Computed values

| Compound | Case | Theory | Zero-point energy [eV] | min. harmonic vib. freq. [cm-1] | ω$_{max}$ (harmonic) [cm-1] |
|---|---|---|---|---|---|
| gaseous MnO3Cl | name: chlorotrioxomanganese | ωB97X-D3(BJ) | 0.338 | 234 | 1122 |